DFT results

When RP Ba3Ti2O7 (stress-free, space group Fmm2, the ideal Ruddlesden-Popper cell's axes a ≤ b) is calculated with GGA-PBEsol (remark: the same calculation in PBEsol on the r2SCAN+rVV10 structure missed its lab check), the clamped-ion permittivity ε_∞,a is 5.53, the electronic dielectric constant ε_∞ along b is 5.53 and the optical permittivity ε_∞ along c is 5.42. We ran GGA-PBEsol on TiO2:Al (rutile, 2 Al_Ti + 1 V_O in 16 f.u.) (single SQS, zero stress, space group Cm, ideal rutile axes with a ≤ b) (remark: the same calculation in PBEsol on the r2SCAN+rVV10 structure missed its lab check) and found that its clamped-ion permittivity ε_∞,a is 6.28, its electronic dielectric constant ε_∞ along b is 6.28 and its optical permittivity ε_∞ along c is 7.46.